Compound, Case, Theory, Remark, Harmonic vibrational frequency [cm^-1]
"SiO₂(101) (α-cristobalite, 4.9 single silanols/nm²)", "gain peak (mostly the C-H stretch of CH3 bonded to N) in the infrared difference spectrum (after less before, reacting groups only, field normal to the surface, 20 cm-1 line width) of the step O-SiMe3* + Sn(NMe2)4 → O-Sn(NMe2)3* + SiMe3(NMe2) (earlier: SiMe3(NMe2) binds at O-H and loses NMe2 as HNMe2), 1.6 nm² cell", r²SCAN+rVV10, such values missed their lab check in r2SCAN+rVV10; the product may have lower forms, 2946